First-principles data

Compound	Symmetry	Case	Functional	Remark	Result	experiment
Fe5PtNi2	I4/mmm	-	DFT-PBEsol	-	a-axis length 3.567 Å; c lattice constant 14.62 Å; mass density 10.56 g/cm³; average nearest-neighbour interatomic distance 2.490 Å	-
MgHg2ZnTe4	P-4m2	+1% uniaxial strain along [001]	DFT-HSE06	-	atomic volume 33.3 A^3/atom	-
Mo2CrTaN4	P-3m1	constrained to the Mo2CrRuN4 lattice	DFT-PBEsol	-	elastic tensor component C33 888.8 GPa; elastic tensor component C44 262.0 GPa; νH 0.253; longitudinal wave velocity of the polycrystalline aggregate 8.328 km/s; shear sound speed (polycrystalline) 4.791 km/s; Debye temperature ΘD from the average sound velocity 752.7 K	-
Zr2FeSi2	C2/m	-	DFT (LDA)	doubtful: it includes the strain energy of another functional's geometry	heat of formation -0.89 eV atom⁻¹	-
CaCrF6	R-3m	-	LDA+SOC	-	calculated Eg 0.00 eV	-
C4H10F4SiS2	P21/c	-	r2SCAN+rVV10+SOC	-	atomic volume 9.7 A^3/atom	-
Pb4STe3	R-3m	-1.5% biaxial strain in the (0001) plane	DFT-PBEsol	-	atomic volume 30.9 A^3/atom	-
MgCdHg2Se4	P-1	+2.4% (010) biaxial strain, out-of-plane dimension fixed	LC-ωPBE	-	calculated Eg 6.69 eV	-
Au6Sn5	C2/c	-	SG4	-	calculated Eg 0.00 eV	-
Cs2PbTe2	Ibam	-	DFT-r2SCAN	-	atomic volume 51.6 A^3/atom	-
GaAl3P3As	Pm	-	rSCAN	-	calculated Eg 1.67 eV	-
Au2TeBr6	R-3	-	TM	doubtful: it includes the strain energy of another functional's geometry	heat of formation -0.27 eV atom⁻¹	-
Pt3Co2	Cmmm	-	AM05	-	magnetic moment 1.00 μB/atom	-
In2SbAsS6Se2	P1	-	DFT-PBEsol	-	atomic volume 26.9 A^3/atom	-
BeAg2PbSe4	I-4	-	DFT-PBEsol	-	atomic volume 24.5 A^3/atom	-
rutile SnO2	P42/mnm	-	DFT (LDA)	doubtful: it includes the strain energy of another functional's geometry	heat of formation -2.01 eV atom⁻¹	formation enthalpy -577.6 kJ/mol (tetragonal, 298.15 K)
Y4PdCu2Zn	R-3m	-	MACE-MPA-0 (machine-learned potential)	without LO-TO splitting	ω_max(Γ) 138 1/cm	-
Bi2AsSeCl	I-4m2	at 2 GPa	DFT-r2SCAN	-	atomic volume 26.9 A^3/atom	-
PtNi7	Cmmm	+0.8% biaxial strain parallel to (001)	MEAM (force field)	-	atomic volume 11.5 A^3/atom	-
Lu4CS3	Cmmm	-	DFT-r2SCAN	-	DOS within ~0.2 eV of EF 0.241 states/eV per atom	-
La2NiAs	Pnma	-	DFT-PBEsol	-	K0 68 GPa	-
CsKMgPb	Ama2	-	DFT-PBEsol	-	K0 12 GPa	-
Sc2Se2Te	R3m	-	rVV10	-	atomic volume 26.3 A^3/atom	-
NiTiSb2O8	Cmmm	-	SevenNet-0 (machine-learned potential)	without LO-TO splitting	ω_max(Γ) 722 1/cm	-